DFT results

We ran DFT-PBEsol on LaZr2Ga2(100) surface (I4/mmm, No. 139) (d_slab = 6.4 Å) and found that its work function is 3.39 eV.
We ran MACE-MPA-0 (machine-learned potential) on Ba2CoN2 (C2/m) and found that its B_0 is 33 GPa.